Relaxed structures from a DFT study of an O vacancy near the interface of amorphous Y2O3 on amorphous SiO2

They can include metastable forms and reference structures, such as a clean host or a free molecule. Learned potentials proposed many of the starting structures, and made any amorphous part.

A periodic cell (O129Si35Y40, charge +2), relaxed in r2SCAN:
204
Lattice="11 0 0 0 11 0 0 0 24.2653" pbc="T T T"
Si 1.219 5.81 0.14
O 10.44 2.289 0.541
O 10.746 5.234 0.503
Y 9.072 6.694 0.464
O 6.978 7.517 0.482
Y 7.325 9.634 0.472
Si 4.299 0.886 0.571
O 1.28 7.358 0.661
O 5.712 0.292 1.014
O 8.747 0.271 0.989
O 2.351 5.052 1.017
O 5.526 4.593 1.239
Y 5.178 6.713 1.185
O 9.141 8.579 1.498
O 3.293 1.585 1.673
O 7.979 3.078 1.713
O 3.814 8.367 1.719
O 0.849 0.049 1.88
Y 3.772 3.736 2.145
Y 10.119 3.977 2.317
O 8.639 5.856 2.384
Y 7.157 1.076 2.638
O 6.804 9.601 2.57
Y 2.099 7.047 2.818
Y 10.185 10 2.793
O 5.588 2.666 3.107
Y 6.96 4.44 3.234
Y 7.672 7.761 3.236
O 5.907 6.471 3.31
Y 1.907 1.06 3.46
O 0.496 2.811 3.58
O 3.329 5.217 3.675
O 0.747 8.587 3.721
Y 4.824 9.428 3.704
O 0.514 5.688 3.763
O 8.897 0.526 3.928
O 8.842 3.832 4.403
O 6.087 0.334 4.481
O 3.381 7.91 4.498
O 9.08 8.818 4.505
O 3.32 10.752 4.509
O 2.998 2.548 4.853
Y 10.442 7.167 4.949
Y 9.994 2.026 5.122
Y 1.703 4.333 5.052
Y 5.137 2.174 5.195
Y 4.601 6.205 5.225
O 0.664 0.337 5.282
O 6.363 8.425 5.255
O 6.041 4.305 5.393
Y 1.95 9.325 5.447
Y 7.654 10.318 5.466
O 9.098 6.307 6.413
Y 7.987 4.432 6.526
O 8.221 2.025 6.553
O 0.519 2.987 6.57
O 2.996 5.416 6.559
O 0.703 7.768 6.628
Y 2.17 1.408 6.734
O 4.363 1.489 7.184
O 4.254 8.145 7.396
Y 6.472 7.96 7.483
O 2.175 10.348 7.538
O 6.653 10.432 7.516
O 6.69 5.818 7.98
Y 2.398 6.999 7.995
Y 10.041 6.73 8.355
O 9 8.873 8.411
Y 0.079 10.009 8.38
Y 4.406 10.254 8.41
Y 7.694 1.174 8.453
O 9.132 4.449 8.584
Y 0.002 3.226 8.68
Y 4.341 2.879 8.844
O 0.9 5.316 8.799
O 2.169 2.18 8.947
O 9.94 1.141 8.973
O 0.623 8.129 9.207
O 6.572 2.892 9.469
O 5.934 8.684 9.557
Y 7.343 4.956 9.838
O 4.668 1.065 9.932
O 2.843 6.976 10.29
Y 7.895 9.066 10.336
O 8.738 6.831 10.379
O 3.303 9.717 10.379
O 0.76 10.66 10.388
O 7.801 0.244 10.552
O 3.712 4.082 10.679
Y 1.734 5.185 10.753
Y 2.618 0.794 10.857
O 0.285 3.368 11.053
O 5.619 5.926 11.092
Y 1.378 8.615 11.125
Y 9.955 0.756 11.161
Y 4.628 8.01 11.167
Y 6.226 1.626 11.504
O 0.099 6.478 11.609
Si 9.505 6.372 11.748
O 9.817 9.467 11.661
Si 4.757 4.73 11.773
O 8.833 4.888 11.974
O 8.398 2.293 12.212
O 5.717 3.594 12.338
O 0.928 1.404 12.54
O 6.479 9.032 12.456
O 4.211 0.92 12.594
Si 0.601 2.962 12.607
O 3.043 8.386 12.836
O 3.733 5.53 12.872
Si 8.844 3.602 13.008
O 9.01 7.331 12.99
O 1.814 3.957 13.125
Si 9.623 8.835 13.126
O 10.357 3.387 13.571
O 0.136 8.667 13.728
Si 6.973 9.696 13.833
Si 2.533 5.193 13.895
O 8.614 9.816 13.934
O 6.312 0.234 13.96
Si 4.663 0.419 14.02
O 1.401 6.32 14.216
O 7.982 4.039 14.309
Si 3.469 8.594 14.353
O 4.1 10.044 14.604
Si 0.895 7.747 14.839
O 4.513 7.448 14.867
O 4.14 1.46 15.203
O 6.891 6.307 15.236
O 6.62 8.906 15.219
O 3.142 4.81 15.364
O 2.189 8.534 15.357
Si 7.342 4.812 15.527
Si 5.918 7.527 15.657
O 6.016 3.995 16.023
O 1.809 2.667 16.128
O 10.896 7.598 16.091
Si 3.05 1.63 16.34
Si 2.564 4.032 16.612
O 9.046 2.247 16.665
O 8.423 4.816 16.803
O 3.885 2.987 17.197
O 2.597 0.43 17.262
O 6.415 1.718 17.295
Si 5.572 3.141 17.278
O 5.662 7.431 17.276
Si 9.205 3.628 17.522
Si 10.553 7.9 17.633
Si 7.986 1.514 17.661
O 1.869 4.932 17.718
O 9.078 8.565 17.697
O 4.108 9.427 17.899
O 6.697 9.654 18.079
O 8.619 0.193 18.238
O 10.584 3.9 18.243
O 10.643 6.446 18.335
Si 5.455 8.65 18.327
O 0.537 8.882 18.451
Si 8.222 9.632 18.547
Si 3.325 10.681 18.525
O 5.843 3.93 18.66
Si 0.535 5.16 18.668
O 8.209 2.874 18.767
O 4.323 0.844 19.068
O 2.35 10.164 19.691
Si 6.917 3.412 19.767
O 5.457 8.337 19.907
Si 1.085 9.174 19.962
O 8.403 9.333 20.111
O 0.965 5.195 20.198
O 6.358 2.057 20.381
Si 4.998 1.142 20.523
O 7.539 4.529 20.679
O 1.374 7.764 20.709
O 0.01 10.003 20.842
O 3.296 6.006 21.049
O 5.498 10.748 21.076
Si 1.71 6.244 21.221
O 8.343 6.962 21.319
Si 5.339 9.15 21.346
O 3.925 1.956 21.366
Si 8.215 8.562 21.509
O 5.847 6.232 21.703
Si 7.375 5.736 21.797
O 4.056 8.804 22.142
O 6.783 8.934 22.176
Si 4.369 5.837 22.26
Si 10.658 10.05 22.443
O 4.525 4.221 22.524
O 9.332 9.037 22.609
Si 3.73 2.806 22.746
O 1.267 5.947 22.731
O 10.22 0.516 22.989
O 7.819 5.205 23.23
O 8.05 1.918 23.308
O 2.26 2.715 23.272
O 0.961 9.751 23.286
O 3.971 6.625 23.581
O 4.787 2.172 23.867
Y 2.838 8.723 23.967
O 3.326 10.909 24.033
Si 9.283 1.373 24.153
Y 6.824 3.425 24.164
Y 1.243 0.982 24.258

A periodic cell (O129Si35Y40), relaxed in r2SCAN:
204
Lattice="11 0 0 0 11 0 0 0 24.2653" pbc="T T T"
Si 1.217 5.892 0.16
Y 9.053 6.691 0.425
O 10.4 2.28 0.538
O 10.761 5.257 0.497
Y 7.291 9.637 0.453
Si 4.263 0.872 0.594
O 6.94 7.536 0.641
O 1.237 7.43 0.709
O 5.67 0.261 1.03
O 8.716 0.259 1.009
O 2.373 5.173 1.046
O 5.495 4.553 1.223
Y 5.112 6.667 1.161
O 9.132 8.581 1.449
O 3.267 1.551 1.715
O 7.928 3.063 1.686
O 3.801 8.363 1.7
O 0.79 0.05 1.883
Y 3.727 3.718 2.103
Y 10.064 3.962 2.273
O 8.622 5.834 2.348
Y 7.115 1.071 2.634
O 6.82 9.643 2.597
Y 2.067 7.049 2.817
Y 10.132 9.983 2.779
O 5.533 2.656 3.104
Y 7.618 7.731 3.147
Y 6.91 4.419 3.205
O 5.863 6.439 3.294
Y 1.848 1.052 3.462
O 0.442 2.815 3.555
O 3.295 5.183 3.668
O 0.707 8.592 3.726
Y 4.781 9.424 3.655
O 0.483 5.697 3.762
O 8.849 0.508 3.936
O 8.78 3.818 4.372
O 6.03 0.336 4.478
O 3.35 7.905 4.474
O 9.018 8.771 4.456
O 3.28 10.737 4.473
O 2.929 2.53 4.864
Y 10.396 7.163 4.942
Y 1.653 4.329 5.035
Y 9.93 2.033 5.102
Y 5.066 2.163 5.187
Y 4.558 6.19 5.205
O 6.289 8.394 5.23
O 0.615 0.334 5.28
O 5.975 4.291 5.377
Y 1.925 9.32 5.44
Y 7.586 10.257 5.412
O 9.059 6.279 6.4
O 0.447 2.993 6.535
Y 7.902 4.43 6.522
O 2.932 5.425 6.539
O 8.189 2.084 6.557
O 0.646 7.807 6.615
Y 2.087 1.418 6.743
O 4.28 1.492 7.182
O 4.153 8.157 7.369
Y 6.375 7.967 7.465
O 2.112 10.354 7.526
O 6.573 10.426 7.457
O 6.59 5.831 7.957
Y 2.31 6.997 7.981
Y 0.003 9.982 8.339
Y 7.596 1.167 8.408
Y 9.935 6.715 8.361
O 8.914 8.863 8.373
Y 4.315 10.256 8.396
Y 10.864 3.215 8.63
O 9.018 4.465 8.587
O 0.793 5.307 8.72
O 9.854 1.105 8.905
O 2.065 2.186 8.938
Y 4.251 2.877 8.853
O 0.543 8.114 9.187
O 6.471 2.892 9.347
O 5.838 8.7 9.522
Y 7.202 4.933 9.837
O 4.575 1.052 9.918
O 8.574 6.85 10.335
O 2.733 6.958 10.297
Y 7.798 9.061 10.313
O 3.206 9.7 10.343
O 0.676 10.638 10.345
O 7.707 0.225 10.488
O 3.576 4.114 10.661
Y 1.59 5.17 10.692
Y 2.52 0.779 10.847
O 0.063 3.35 10.937
Y 9.862 0.735 11.097
O 5.476 5.933 11.126
Y 1.291 8.595 11.114
Y 4.545 8.025 11.164
Y 6.116 1.537 11.52
O 10.951 6.49 11.488
O 9.76 9.44 11.618
Si 9.367 6.391 11.689
Si 4.625 4.71 11.787
O 8.714 4.895 11.871
O 8.291 2.286 12.065
O 5.635 3.543 12.174
O 0.785 1.43 12.441
O 6.38 9.061 12.39
Si 0.412 2.977 12.488
O 4.068 0.891 12.56
O 3.049 8.398 12.836
Si 8.681 3.594 12.894
O 1.586 4.046 12.891
O 8.911 7.345 12.946
O 3.667 5.38 13.011
Si 9.521 8.855 13.102
O 10.188 3.375 13.487
O 10.986 8.722 13.801
Si 6.856 9.742 13.779
O 8.499 9.884 13.82
O 6.186 0.275 13.857
Si 2.295 5.169 13.851
Si 4.52 0.478 14.031
O 1.28 6.446 13.958
O 7.731 4.022 14.101
Si 3.452 8.596 14.375
O 4.056 10.062 14.614
Si 0.823 7.756 14.823
O 4.49 7.461 14.934
O 4.017 1.571 15.115
O 6.918 6.325 15.199
O 6.575 8.927 15.153
O 2.132 8.524 15.317
O 2.395 4.683 15.366
Si 7.445 4.824 15.457
Si 5.944 7.526 15.664
O 10.953 7.457 16.144
O 6.231 4.044 16.165
O 8.837 4.834 16.313
O 1.871 2.544 16.53
Si 1.354 4.071 16.473
Si 3.301 1.797 16.552
O 9.408 2.305 16.83
Si 9.998 3.82 16.859
O 2.89 0.419 17.277
O 6.879 1.724 17.294
O 5.813 7.475 17.297
O 4.354 2.692 17.388
Si 5.918 3.052 17.382
O 9.07 8.535 17.591
Si 10.554 7.909 17.651
O 1.591 4.984 17.821
Si 8.4 1.595 17.888
O 4.169 9.338 17.971
O 8.939 0.099 18.122
O 6.779 9.742 18.096
Si 5.581 8.688 18.355
O 0.527 8.969 18.402
O 10.252 4.098 18.469
Si 8.33 9.66 18.48
O 10.568 6.613 18.581
Si 3.455 10.656 18.564
O 6.299 3.838 18.747
Si 0.34 5.228 18.852
O 4.507 0.669 19.262
O 8.367 2.317 19.341
O 2.389 10.179 19.68
Si 1.1 9.233 19.905
Si 7.162 3.197 19.961
O 5.603 8.429 19.958
O 8.479 9.258 20.056
O 0.852 5.244 20.368
Si 4.992 1.13 20.73
O 1.39 7.835 20.695
O 6.166 2.236 20.786
O 0.043 10.071 20.814
O 7.735 4.368 20.889
O 3.28 6.037 21.028
Si 1.703 6.322 21.231
O 8.382 6.894 21.329
Si 5.446 9.188 21.413
O 5.609 10.806 21.383
O 3.737 1.795 21.495
Si 8.29 8.501 21.454
O 5.872 6.108 21.627
Si 7.417 5.661 21.799
Si 4.378 5.797 22.196
O 4.156 8.792 22.184
O 6.894 8.876 22.216
Si 10.682 10.041 22.401
O 4.434 4.18 22.501
O 9.423 8.961 22.554
Si 3.649 2.779 22.785
O 1.321 6.109 22.782
O 10.193 0.472 23.015
O 8.017 1.881 23.322
O 7.758 5.275 23.325
O 0.988 9.769 23.256
O 2.218 2.757 23.431
O 4.025 6.599 23.528
O 4.738 2.173 23.912
Y 2.841 8.71 23.917
Y 6.784 3.413 24.103
O 3.29 10.894 24.062
Si 9.254 1.344 24.157
Y 1.208 0.951 24.256

A periodic cell (O129Si35Y40, charge +1, net moment 1 μB), relaxed in r2SCAN:
204
Lattice="11 0 0 0 11 0 0 0 24.2653" pbc="T T T"
Si 1.28 5.887 0.157
Y 9.122 6.65 0.366
Y 7.338 9.602 0.442
O 10.438 2.25 0.537
O 10.836 5.223 0.485
Si 4.31 0.823 0.622
O 1.272 7.42 0.721
O 6.983 7.508 0.674
O 8.768 0.216 1.011
O 2.462 5.197 1.038
O 5.704 0.18 1.062
Y 5.142 6.622 1.141
O 5.553 4.512 1.22
O 9.193 8.533 1.405
O 7.976 3.006 1.679
O 3.856 8.329 1.708
O 3.327 1.496 1.757
O 0.839 0.024 1.879
Y 3.772 3.673 2.054
Y 10.118 3.92 2.241
O 8.677 5.769 2.284
Y 7.169 1.026 2.638
O 6.918 9.619 2.645
Y 10.187 9.931 2.734
Y 2.132 7.031 2.81
O 5.58 2.6 3.103
Y 7.683 7.653 3.065
Y 6.959 4.363 3.178
O 5.922 6.39 3.28
Y 1.893 1.002 3.471
O 0.506 2.785 3.554
O 3.355 5.123 3.653
O 0.549 5.664 3.739
O 0.779 8.577 3.747
Y 4.836 9.383 3.658
O 8.93 0.466 3.939
O 8.832 3.807 4.363
O 9.084 8.679 4.388
O 6.109 0.296 4.529
O 3.413 7.859 4.486
O 3.336 10.696 4.494
O 2.972 2.484 4.895
Y 10.468 7.111 4.922
Y 1.711 4.297 5.014
Y 9.983 2.025 5.097
Y 5.109 2.114 5.179
Y 4.628 6.119 5.162
O 0.665 0.318 5.335
O 6.302 8.338 5.266
Y 7.698 10.134 5.322
O 6.024 4.237 5.367
Y 1.995 9.276 5.471
O 9.114 6.277 6.402
O 0.498 2.994 6.539
Y 7.942 4.431 6.499
O 8.309 2.159 6.614
O 3.011 5.377 6.557
O 0.721 7.713 6.609
Y 2.13 1.418 6.732
O 4.357 1.404 7.216
O 4.101 8.231 7.394
Y 6.299 7.959 7.481
O 6.921 10.317 7.473
O 2.105 10.363 7.573
O 6.587 5.845 7.933
Y 2.335 6.943 7.951
Y 9.976 6.656 8.346
O 8.791 9.051 8.334
Y 7.682 1.227 8.427
Y 0.04 10.13 8.372
Y 4.208 10.264 8.5
Y 10.897 3.225 8.63
O 9.043 4.495 8.604
O 0.801 5.33 8.731
Y 4.267 2.878 8.84
O 2.08 2.181 8.933
O 9.873 1.155 8.964
O 0.384 8.21 9.187
O 6.482 2.912 9.317
O 5.771 8.779 9.54
Y 7.193 4.95 9.82
O 4.557 1.091 9.971
O 8.559 6.925 10.278
O 2.672 7.032 10.284
Y 7.702 9.118 10.406
O 3.156 9.759 10.389
O 0.671 10.705 10.386
O 7.692 0.268 10.513
O 3.571 4.168 10.621
Y 1.583 5.216 10.727
Y 2.503 0.856 10.913
O 0.094 3.394 10.939
O 5.456 6.002 11.083
Y 1.223 8.638 11.12
Y 9.846 0.771 11.165
Y 4.485 8.057 11.2
Y 6.105 1.579 11.549
O 10.918 6.537 11.468
Si 9.331 6.449 11.647
O 9.745 9.486 11.632
Si 4.619 4.769 11.747
O 8.679 4.952 11.825
O 8.289 2.342 12.062
O 5.651 3.614 12.111
O 6.35 9.112 12.395
O 0.739 1.479 12.485
Si 0.399 3.036 12.504
O 4.054 0.966 12.598
O 3.005 8.445 12.846
Si 8.659 3.667 12.877
O 1.602 4.072 12.902
O 8.852 7.395 12.9
O 3.657 5.433 12.972
Si 9.494 8.884 13.112
O 10.169 3.481 13.47
O 10.95 8.72 13.813
Si 6.831 9.781 13.797
O 8.474 9.919 13.82
O 6.172 0.315 13.868
Si 2.306 5.206 13.857
O 1.28 6.474 13.948
Si 4.507 0.526 14.063
O 7.702 4.088 14.075
Si 3.422 8.637 14.386
O 4.035 10.1 14.614
Si 0.807 7.766 14.836
O 4.466 7.496 14.923
O 4.03 1.61 15.156
O 6.896 6.354 15.199
O 6.549 8.953 15.155
O 2.103 8.561 15.325
O 2.415 4.723 15.37
Si 7.437 4.856 15.458
Si 5.918 7.549 15.666
O 6.237 4.059 16.167
O 10.952 7.439 16.156
O 8.839 4.855 16.295
O 1.883 2.588 16.546
Si 1.361 4.111 16.477
Si 3.309 1.838 16.592
O 9.412 2.326 16.814
Si 10.001 3.842 16.85
O 2.892 0.459 17.308
O 6.888 1.738 17.289
O 5.791 7.492 17.294
O 4.368 2.726 17.425
Si 5.936 3.071 17.392
O 9.086 8.542 17.598
Si 10.565 7.908 17.666
O 1.589 5.024 17.823
Si 8.414 1.6 17.872
O 4.181 9.372 17.974
O 8.954 0.102 18.097
O 6.792 9.747 18.093
Si 5.586 8.706 18.357
O 0.562 8.958 18.398
O 10.255 4.11 18.461
Si 8.343 9.67 18.48
O 10.56 6.624 18.612
Si 3.466 10.682 18.583
O 6.343 3.852 18.752
Si 0.339 5.238 18.863
O 4.52 0.69 19.285
O 8.391 2.299 19.336
O 2.405 10.19 19.695
Si 1.136 9.215 19.902
Si 7.201 3.194 19.959
O 5.618 8.433 19.956
O 8.487 9.276 20.06
O 0.863 5.237 20.378
Si 5.027 1.136 20.748
O 1.458 7.817 20.678
O 6.191 2.255 20.797
O 0.063 10.027 20.816
O 7.804 4.352 20.885
O 3.316 5.972 21.022
Si 1.747 6.303 21.222
O 8.417 6.894 21.321
Si 8.308 8.5 21.449
Si 5.47 9.194 21.409
O 5.662 10.808 21.381
O 3.777 1.778 21.546
O 5.912 6.073 21.589
Si 7.461 5.649 21.776
Si 4.428 5.764 22.181
O 4.171 8.81 22.172
O 6.909 8.854 22.223
Si 10.712 10.013 22.401
O 4.502 4.157 22.548
O 9.435 8.954 22.564
Si 3.711 2.759 22.835
O 1.379 6.122 22.783
O 10.24 0.453 23.014
O 8.048 1.829 23.327
O 7.792 5.267 23.309
O 1.019 9.74 23.258
O 2.295 2.755 23.518
O 4.092 6.6 23.497
Y 2.879 8.691 23.906
O 4.799 2.137 23.96
Y 6.838 3.388 24.081
O 3.326 10.871 24.074
Y 1.25 0.924 24.248
Si 9.295 1.308 24.157

A periodic cell (O129Si35Y40, charge +1, net moment 1 μB), relaxed in r2SCAN:
204
Lattice="11 0 0 0 11 0 0 0 24.2653" pbc="T T T"
Si 1.218 5.826 0.151
Y 9.058 6.687 0.45
O 10.423 2.286 0.538
O 10.746 5.242 0.506
Y 7.307 9.633 0.465
Si 4.282 0.886 0.573
O 6.961 7.518 0.556
O 1.274 7.371 0.682
O 5.692 0.288 1.022
O 8.732 0.265 0.997
O 2.349 5.067 1.03
O 5.51 4.577 1.249
Y 5.148 6.694 1.194
O 9.139 8.577 1.478
O 3.277 1.587 1.675
O 7.961 3.068 1.714
O 3.807 8.37 1.722
O 0.827 0.053 1.876
Y 3.754 3.732 2.157
Y 10.095 3.971 2.304
O 8.629 5.845 2.371
Y 7.141 1.071 2.642
O 6.809 9.618 2.578
Y 2.083 7.053 2.827
Y 10.165 9.996 2.786
O 5.571 2.66 3.114
Y 6.943 4.432 3.237
Y 7.654 7.751 3.202
O 5.894 6.461 3.317
Y 1.883 1.064 3.456
O 0.475 2.818 3.57
O 3.316 5.224 3.679
O 0.731 8.595 3.723
Y 4.808 9.431 3.693
O 0.502 5.701 3.774
O 8.88 0.52 3.933
O 8.819 3.832 4.397
O 6.067 0.333 4.484
O 3.368 7.918 4.497
O 9.057 8.802 4.485
O 3.305 10.757 4.492
O 2.979 2.553 4.846
Y 10.426 7.173 4.96
Y 9.969 2.033 5.118
Y 1.686 4.34 5.052
Y 5.114 2.169 5.198
Y 4.587 6.215 5.233
O 0.648 0.344 5.275
O 6.339 8.415 5.254
O 6.014 4.302 5.396
Y 1.936 9.337 5.445
Y 7.629 10.293 5.452
O 9.087 6.298 6.417
Y 7.954 4.435 6.539
O 8.212 2.055 6.559
O 0.496 2.993 6.552
O 2.966 5.435 6.553
O 0.679 7.808 6.63
Y 2.141 1.417 6.739
O 4.33 1.491 7.18
O 4.224 8.149 7.391
Y 6.446 7.967 7.496
O 2.149 10.355 7.533
O 6.621 10.438 7.49
O 6.665 5.827 7.981
Y 2.361 7.015 7.995
Y 7.662 1.171 8.442
Y 9.994 6.726 8.374
O 8.955 8.873 8.41
Y 0.049 10.001 8.374
Y 4.376 10.259 8.407
O 9.093 4.459 8.592
Y 10.953 3.228 8.66
Y 4.318 2.879 8.848
O 0.857 5.324 8.758
O 9.912 1.13 8.947
O 2.136 2.188 8.941
O 0.584 8.127 9.21
O 6.544 2.889 9.415
O 5.897 8.715 9.552
O 4.642 1.064 9.928
Y 7.298 4.94 9.854
O 2.795 6.985 10.298
O 8.671 6.839 10.375
Y 7.854 9.072 10.353
O 3.262 9.715 10.36
O 0.725 10.653 10.379
O 7.771 0.251 10.537
O 3.679 4.125 10.644
Y 1.68 5.192 10.721
Y 2.591 0.788 10.859
O 0.182 3.372 10.982
Y 9.926 0.766 11.143
O 5.582 5.966 11.068
Y 1.335 8.613 11.136
Y 4.591 8.038 11.178
Y 6.189 1.595 11.529
O 0.035 6.49 11.569
Si 4.73 4.757 11.743
Si 9.445 6.386 11.743
O 9.785 9.481 11.668
O 8.779 4.899 11.971
O 8.358 2.297 12.201
O 5.726 3.614 12.231
O 6.426 9.071 12.439
O 0.904 1.44 12.473
Si 0.546 2.992 12.53
O 4.17 0.911 12.578
O 3.034 8.414 12.842
O 1.742 4.045 12.946
O 3.75 5.515 12.892
Si 8.801 3.607 13.004
O 8.955 7.354 12.978
Si 9.564 8.86 13.137
O 10.328 3.39 13.528
Si 2.48 5.205 13.84
O 0.058 8.696 13.775
Si 6.898 9.726 13.837
O 8.545 9.852 13.914
O 6.24 0.263 13.965
Si 4.572 0.467 14.051
O 1.385 6.399 14.084
O 7.968 4.042 14.314
Si 3.446 8.607 14.373
O 4.089 10.049 14.614
Si 0.862 7.753 14.838
O 4.471 7.448 14.907
O 3.986 1.516 15.15
O 6.589 8.88 15.196
O 2.87 4.696 15.319
O 6.848 6.266 15.26
O 2.147 8.552 15.351
Si 7.312 4.768 15.562
Si 5.895 7.504 15.675
O 6.027 3.907 16.028
O 10.914 7.513 16.119
O 1.725 2.604 16.308
Si 1.616 4.226 16.268
Si 3.1 1.761 16.477
O 9.15 2.234 16.712
O 8.413 4.78 16.823
O 2.664 0.431 17.277
O 6.538 1.659 17.307
Si 5.605 3.048 17.307
O 5.706 7.434 17.303
O 4.053 2.72 17.379
Si 9.223 3.624 17.565
Si 10.521 7.878 17.641
O 9.056 8.567 17.635
Si 8.084 1.481 17.691
O 1.723 5.042 17.69
O 4.085 9.355 17.895
O 6.701 9.679 18.088
O 8.705 0.153 18.273
Si 5.464 8.661 18.337
O 10.532 3.928 18.387
O 10.514 6.479 18.44
O 0.506 8.87 18.451
Si 8.23 9.614 18.535
Si 3.342 10.649 18.512
O 5.965 3.913 18.645
Si 0.476 5.218 18.72
O 8.274 2.817 18.819
O 4.431 0.661 19.152
O 2.345 10.15 19.679
Si 6.966 3.369 19.776
O 5.483 8.398 19.933
Si 1.074 9.187 19.947
O 8.415 9.256 20.093
O 0.944 5.241 20.242
O 6.378 2.041 20.424
Si 5.042 1.101 20.576
O 7.577 4.469 20.73
O 1.37 7.801 20.742
O 0.003 10.027 20.832
O 3.297 6.036 21.057
Si 1.713 6.279 21.235
O 8.374 6.91 21.345
O 5.577 10.776 21.273
O 3.93 1.933 21.365
Si 5.381 9.165 21.391
Si 8.244 8.512 21.503
O 5.859 6.202 21.687
Si 7.383 5.695 21.802
O 4.098 8.796 22.181
O 6.825 8.876 22.204
Si 4.375 5.832 22.251
Si 10.661 10.044 22.429
O 4.508 4.213 22.521
O 9.364 9 22.598
Si 3.72 2.793 22.729
O 1.285 5.982 22.754
O 10.202 0.497 22.999
O 8.033 1.907 23.317
O 2.252 2.702 23.265
O 7.793 5.204 23.266
O 0.967 9.759 23.277
O 3.987 6.612 23.581
O 4.771 2.167 23.867
Y 2.836 8.719 23.958
O 3.309 10.903 24.046
Y 1.231 0.975 24.247
Si 9.269 1.361 24.156
Y 6.799 3.411 24.162
